DFT results

Task: estimate the MACE-MPA-0 (machine-learned potential) result for TiMoN$_{2}$ (#164).
Answer: formation energy -1.0 eV per atom

Q: What does PET-OMat-S (machine-learned potential) give for a P$_\text{S}$ center (next to 3 Hg and 1 Zn) in HgZn$_{5}$S$_{3}$Se$_{3}$ (#156) (on 1 of 9 sublattice sites)?
A: The substitution energy is 1.3 eV.

Task: estimate the HSEsol result for a C$_\text{N}$ center (site 3 of 6) in GaAlN$_{2}$ (#156) (on 1 of 24 sublattice sites) (remark: doubtful).
Answer: net spin moment of the cell 1 μB

Q: What does PBE0 give for a Va$_\text{As}^{0}$ center (next to 3 Al and 1 In) in InAl$_{2}$As$_{3}$ (#156) (54-site supercell) (remark: doubtful)?
A: The net spin moment of the cell is 1 μB.